C6H4Cl2N2NiS (Pmma)
functional: r2SCAN+rVV10
mean force-constant self-term for Ni: 141 N/m
mean force-constant self-term for C: 786 N/m
mean force-constant self-term for N: 499 N/m
mean force-constant self-term for H: 230 N/m
mean force-constant self-term for S: 403 N/m
mean force-constant self-term for Cl: 75 N/m

ZnCo2F6 (P-31m)
functional: r2SCAN+U
mean force-constant self-term for Zn: 151 N/m
mean force-constant self-term for Co: 216 N/m
mean force-constant self-term for F: 113 N/m

SrGa2SnO6 (R-3)
functional: r²SCAN
mean force-constant self-term for Sr: 109 N/m
mean force-constant self-term for Ga: 279 N/m
mean force-constant self-term for Sn: 455 N/m
mean force-constant self-term for O: 210 N/m

ordered SrTe0.25S0.75 (R-3m)
functional: r2SCAN+rVV10
mean force-constant self-term for Sr: 80 N/m
mean force-constant self-term for Te: 85 N/m
mean force-constant self-term for S: 74 N/m

Rb2Se3 (Cmc21)
functional: r2SCAN+rVV10
mean force-constant self-term for Rb: 32 N/m
mean force-constant self-term for Se: 90 N/m

Cs2CoSiO4 (Cmc21)
functional: r2SCAN+U
mean force-constant self-term for Cs: 42 N/m
mean force-constant self-term for Co: 208 N/m
mean force-constant self-term for Si: 692 N/m
mean force-constant self-term for O: 249 N/m

BaSn2Te3 (P-3m1)
functional: r2SCAN+rVV10
mean force-constant self-term for Ba: 64 N/m
mean force-constant self-term for Sn: 36 N/m
mean force-constant self-term for Te: 54 N/m

Ca3YRhO6 (R-3c)
functional: r²SCAN
mean force-constant self-term for Ca: 109 N/m
mean force-constant self-term for Y: 302 N/m
mean force-constant self-term for Rh: 544 N/m
mean force-constant self-term for O: 165 N/m

NaLiNi(PO4)F (P21/c)
functional: r2SCAN+U
mean force-constant self-term for Na: 47 N/m
mean force-constant self-term for Li: 68 N/m
mean force-constant self-term for Ni: 216 N/m
mean force-constant self-term for P: 1020 N/m
mean force-constant self-term for O: 340 N/m
mean force-constant self-term for F: 114 N/m

LiZnSb (F-43m)
functional: r²SCAN
mean force-constant self-term for Li: 35 N/m
mean force-constant self-term for Zn: 61 N/m
mean force-constant self-term for Sb: 115 N/m

Ba4MnGa2S6F4 (Cmce)
functional: r²SCAN
mean force-constant self-term for Ba: 92 N/m
mean force-constant self-term for Mn: 56 N/m
mean force-constant self-term for Ga: 192 N/m
mean force-constant self-term for S: 116 N/m
mean force-constant self-term for F: 57 N/m

MnMoSe4 (P-6m2)
functional: r2SCAN+rVV10
mean force-constant self-term for Mn: 189 N/m
mean force-constant self-term for Mo: 332 N/m
mean force-constant self-term for Se: 153 N/m

Mo5As4 (I4/m)
functional: r²SCAN
mean force-constant self-term for Mo: 228 N/m
mean force-constant self-term for As: 202 N/m

zincblende Sn0.5Ge0.5
functional: r²SCAN
mean force-constant self-term for Sn: 151 N/m
mean force-constant self-term for Ge: 150 N/m

MgTe (magnesium telluride) (P63/m)
functional: r2SCAN+rVV10
mean force-constant self-term for Mg: 79 N/m
mean force-constant self-term for Te: 89 N/m

La3Cu3Bi4 (I-43d)
functional: r2SCAN+rVV10
mean force-constant self-term for La: 94 N/m
mean force-constant self-term for Cu: 66 N/m
mean force-constant self-term for Bi: 104 N/m

BiGa3(BO3)4 (R32)
functional: r²SCAN
mean force-constant self-term for Bi: 184 N/m
mean force-constant self-term for Ga: 273 N/m
mean force-constant self-term for B: 615 N/m
mean force-constant self-term for O: 346 N/m

Rb2BeF4 (Pnma)
functional: r²SCAN
mean force-constant self-term for Rb: 43 N/m
mean force-constant self-term for Be: 308 N/m
mean force-constant self-term for F: 118 N/m

Sr2PdF6 (Cmce)
functional: r²SCAN
mean force-constant self-term for Sr: 127 N/m
mean force-constant self-term for Pd: 373 N/m
mean force-constant self-term for F: 101 N/m

MgTeO4 (P21/c)
functional: r²SCAN
mean force-constant self-term for Mg: 158 N/m
mean force-constant self-term for Te: 736 N/m
mean force-constant self-term for O: 255 N/m

Cu3Au-type HfRh3
functional: r²SCAN
mean force-constant self-term for Hf: 160 N/m
mean force-constant self-term for Rh: 171 N/m

barium bromapatite (Ba5(PO4)3Br)
functional: r²SCAN
mean force-constant self-term for Ba: 100 N/m
mean force-constant self-term for P: 981 N/m
mean force-constant self-term for O: 298 N/m
mean force-constant self-term for Br: 63 N/m

potassium chlorate phase II
functional: r²SCAN
mean force-constant self-term for K: 30 N/m
mean force-constant self-term for Cl: 805 N/m
mean force-constant self-term for O: 267 N/m

Ag2ZnSiSe4 (I-4)
functional: r²SCAN
mean force-constant self-term for Ag: 45 N/m
mean force-constant self-term for Zn: 93 N/m
mean force-constant self-term for Si: 228 N/m
mean force-constant self-term for Se: 136 N/m